Calculated properties

Crystal & Space group & Method & Remark & Electron band mass [mₑ] \\
\hline
RbZnScBr6 & P312 & HSE06 hybrid DFT & - & 1.00 \\
orthorhombic Y$_{2}$S$_{2}$Se & No. 71 & EV93 & - & 0.52 \\
Hg3PbSe4 & P-43m & DFT (PBEsol) & doubtful & 0.42 \\
tetragonal InAuAgBS$_{4}$ & No. 82 & HSE06 hybrid DFT & - & 0.18 \\
orthorhombic PbSbNO$_{2}$ & No. 46 & mBJ & - & 1.33 \\
rhombohedral CuNaF$_{2}$ & No. 166 & r2SCAN meta-GGA & - & 1.16 \\
Rb2Zn2PAs & P-6m2 & r2SCAN meta-GGA & - & 0.12 \\
orthorhombic ordered Zn$_{0.25}$Mg$_{0.75}$Se$_{0.25}$Te$_{0.75}$ & No. 25 & r2SCAN+rVV10 & - & 0.21 \\
rhombohedral ordered MgSi$_{0.5}$Ge$_{0.5}$Se$_{3}$ & No. 146 & LAK & - & 0.39 \\
Rb3K3OTe2 & Fmm2 & r2SCAN meta-GGA & - & 0.33 \\
LiHfPdGa & F-43m & WC & - & 1.01 \\
CuInSO & C2/m & r2SCAN meta-GGA & - & 0.30 \\
triclinic Ga$_{2}$MgTe$_{3}$Se & No. 1 & MS1 & doubtful & 0.20 \\
trigonal ordered Cd$_{0.875}$Hg$_{0.125}$S & No. 156 & r2SCAN meta-GGA & - & 0.14 \\
triclinic Al$_{2}$CdSeTe$_{3}$ & No. 1 & HISS+SOC & - & 0.22 \\
rhombohedral MgGe$_{3}$S$_{2}$Se$_{2}$ & No. 166 & SOGGA & doubtful & 0.18 \\